First-principles data

crystal, symmetry, theory, formation energy from the elements [eV per atom]
Mo2Ga2C, P6_3/mmc, r2SCAN, -0.15